Calculated properties

amorphous HfO2 with 6.7×10¹⁴ OH/cm², reaction [C6H4FN]H* + Hf(NMe2)4 → [C6H4FN]Hf(NMe2)3* + HNMe2 (Hf(NMe2)4 = tetrakis(dimethylamido)hafnium) at a full inhibitor layer of FC6H4NH2 (bound by FC6H4NH2 + OH* → C6H5NF* + H2O; 3.3 per nm²), 1.19 nm² cell; r2SCAN+rVV10 (remark: not checked against measurements; one patch of a glass that a learned potential made; other bonds change too); reaction energy (from the separated reactants to the adsorbed products): 0.18 eV; reaction energy (from the separated reactants to the separated products): 0.17 eV